{"formula": "tetragonal CsO2", "sg": "I4/mmm, tetragonal", "case": "biaxially strained by -3.6% in the (001) plane", "xc": "DFT-PBEsol", "strain normal to the (001) plane [%]": 0.682}
{"formula": "NbWMoC3", "sg": "P3m1", "xc": "DFT-PBEsol", "density of states within about 0.4 eV of the Fermi level [states/eV per atom]": 0.366}
{"formula": "Li2Co3TaO8", "sg": "R-3m, rhombohedral", "xc": "DFT-PBE", "volume [Å³/atom]": 9.9}
{"formula": "Sc4COCl4", "case": "two-dimensional (2D) nanosheet", "xc": "DFT-PBE", "calculated band gap [eV]": 0.00}
{"formula": "Ba3GeS4", "sg": "Pm-3m, cubic", "xc": "DFT-PBEsol", "volume [Å³/atom]": 29.7}
{"formula": "Na2Au4CdS4", "sg": "Ibam", "xc": "DFT-PBE", "density [g/cm³]": 6.979, "mean distance to the nearest neighbour [Å]": 2.477, "lattice constant a [Å]": 6.831, "lattice constant b [Å]": 10.23, "lattice constant c [Å]": 14.64, "mean distance from the Na site to its 8 nearest neighbours [Å]": 3.218}
{"formula": "ordered Nb0.5Ta0.5CrN", "sg": "P4mm, tetragonal", "case": "in the NbWCr2N2 lattice", "xc": "DFT-PBE", "remark": "doubtful: the average over energy may be far from the value at the Fermi level itself, and can even change the other way", "density of states within about 0.2 eV of the Fermi level [states/eV per atom]": 0.358}
{"formula": "Li3Bi", "sg": "P63/mmc", "case": "-2.4% uniaxial strain along [0001]", "xc": "DFT-PBE", "remark": "doubtful", "static dielectric constant": 14.3}